[PBEsol] EuSrVO4 [I4mm]: E_form = -2.94 eV atom⁻¹
[PBE] NaPd3 [I4/mmm, no. 139], (001) biaxial strain, ε = +2%: D(E) averaged from about 0.2 eV below to about 0.2 eV above EF = 1.240 states/eV per atom, average vF = 1.905 10⁵ m/s
[PET-OMat-S+D3(BJ) (machine-learned potential)] Sb4SeTe5 [R-3m, no. 166], (001) biaxial strain, ε = -0.75%: cell volume per atom = 30.9 Å3/atom
[PBE+D3(BJ)] Se [Pm-3m, no. 221]: bulk modulus K = 80 GPa; vs measured: Se (P3121): bulk modulus = 8.3 GPa (298 K)
[LDA] Pb2RuSnO6 [P4/mmm] (remark: doubtful: it includes the strain energy of another functional's geometry): E_form = -1.48 eV atom⁻¹
[r2SCAN] Na3PaF8 [I4/mmm, no. 139], uniaxially strained by +2.4% along [001], zero transverse strain (remark: doubtful): directional harmonic mean hole mass ⟨1/mh*⟩⁻¹ = 3.009 m₀
[TPSS] ScSbSe2Te, ultrathin sheet, biaxial in-plane strain ε = +0.5% (remark: doubtful): IP = 4.78 eV
[PBEsol] Y2ScInN4 [R3m, no. 160]: bulk modulus K = 180 GPa
[r2SCAN] Zr2TiPtSi4 [Pm, no. 6], biaxially strained by -3% in the (001) plane, cell otherwise fixed: calculated band-gap energy = 0.00 eV
[rev-vdW-DF2] MgZrInC [P-6m2, no. 187]: D(E) averaged from about 0.2 eV below to about 0.2 eV above EF = 0.322 states/eV per atom
[PET-OMat-S (machine-learned potential)] AuCoIn2Sn6 [C2]: E_form = -0.08 eV atom⁻¹
[revPBE+D3(BJ)] SnO [Pmn21, no. 31] (remark: doubtful: it relaxed to a cell whose proportions differ from the given one's by over 8%): average electron effective mass = 0.29 m₀
[PBEsol] In [Pm-3m, no. 221]: a = 3.012 Å, theoretical density = 6.977 g/cc, nearest-neighbor distance averaged over all atoms = 3.012 Å; vs measured: In (face-centred tetragonal, I4/mmm): density = 7.31 g/cm³ (293 K)
[PBEsol] LuHgSn [F-43m]: min. optical phonon freq. at Γ (imag. as negative) = 105.9 cm^-1
[SevenNet-0 (machine-learned potential)] MnS [R-3m, no. 166], (0001) biaxial strain, ε = -0.8%: strain energy = 0.751 meV atom⁻¹, avg. in-plane stress (+ = tension) = -0.900 GPa
[LDA] akimotoite (MgSiO3) (remark: doubtful: it includes the strain energy of another functional's geometry): E_form = -3.01 eV atom⁻¹; vs measured: formation enthalpy = -1486.6 kJ/mol (ilmenite, 298.15 K)
[PBE] B20 PtAl (remark: doubtful): D(E) averaged from about 0.2 eV below to about 0.2 eV above EF = 0.173 states/eV per atom
[revPBE] Fe3PdN [Pm-3m]: net magnetization = 1.68 μ_B/atom
[WC] IrAl2 [Fm-3m, no. 225]: D(E) averaged from about 0.2 eV below to about 0.2 eV above EF = 0.419 states/eV per atom, average vF = 8.449 10⁵ m/s
[MACE-MPA-0 (machine-learned potential)] Ba2PbHf3O9 [P4/mmm, no. 123] (remark: without LO-TO splitting): highest Γ-point phonon frequency = 737 cm^-1
[GFN1-xTB (tight binding)] WSSe [P-3m1, no. 164], (0001) biaxial strain, ε = +2.4%: strain energy = 13.43 meV atom⁻¹, avg. in-plane stress (+ = tension) = 4.813 GPa
[LDA] CoNiIn2 [P4/mmm, no. 123]: a = 3.041 Å, unit-cell edge length c = 6.184 Å, theoretical density = 10.09 g/cc, nearest-neighbor distance averaged over all atoms = 2.645 Å, shortest Co–neighbor distance in the first coordination shell = 2.642 Å, longest Co–X distance (X = first-shell neighbor) = 2.642 Å
[PET-MAD-S 1.6+D3(BJ) (machine-learned potential)] In2GaAlAs4 [Pmm2, no. 25], at the lattice parameters of In2GaAlSb4: bulk modulus K = 22 GPa
[rev-vdW-DF2] RuCuTi2 [P4/mmm, no. 123], at the lattice parameters of RuCuAl2: D(E) averaged from about 0.2 eV below to about 0.2 eV above EF = 0.900 states/eV per atom, average vF = 2.727 10⁵ m/s
[PBE+D3(BJ)] In4Se3S [Cm, no. 8]: calculated lowest direct bandgap = 0.383 eV
[HSE06@PBE] Ge2SeTe, ultrathin sheet, biaxial in-plane strain ε = +2%: calculated lowest direct bandgap = 1.147 eV
[PBE] Hf3Zr3N4 [C2/m, no. 12], under uniaxial strain of -3% in the [001] direction: cell volume per atom = 14.1 Å3/atom
[PET-MAD-S 1.6 (machine-learned potential)] InGaAlN3 [P3m1, no. 156]: bulk modulus K = 177 GPa
[r2SCAN+rVV10] MnNbI6 [P-31m, no. 162]: maximum local spin moment = 4.323 μ_B
[MACE-MPA-0 (machine-learned potential)] BaCuO2 [Pmma, no. 51]: bulk modulus K = 83 GPa; vs measured: BaCuO2 (Im-3m): bulk modulus = 114 GPa
[MACE-MPA-0 (machine-learned potential)] CdTe, under uniaxial strain of -0.8% in the [001] direction: min. optical phonon freq. at Γ (imag. as negative) = 123.2 cm^-1
[PBEsol] GeWO5 [I4mm, no. 107]: theoretical density = 4.934 g/cc, nearest-neighbor distance averaged over all atoms = 1.808 Å, a = 5.065 Å, unit-cell edge length c = 8.830 Å, mean bond length between the Ge site and its 5 nearest neighbours = 1.813 Å